Task: estimate the LAK with a full core hole on r2SCAN geometries result for an O atom (neighbours Ga at 1.81 Å (which has 4 O), Ga at 1.82 Å (4 O), Zn at 2.00 Å (4 O); 2.37 Å from the defect) at an O vacancy (charge +2; the missing O was bonded to 1 In, 1 Ga and 1 Zn; nearest metals Zn at 2.0 Å, In at 2.3 Å, Ga at 2.5 Å, Zn at 3.1 Å and In at 3.3 Å) in amorphous InGaZnO₄ generated with a cooling rate of 270 K/ps (1 eV broadening, energies calibrated against the measured ZnO peak) (remark: not checked against measurements; a learned potential made the glass).
Answer: O K-edge absorption cross section at the 1st of 2 peaks 1.32 Mb and O K-edge XAS peak cross-section (peak 2 of 2) 0.61 Mb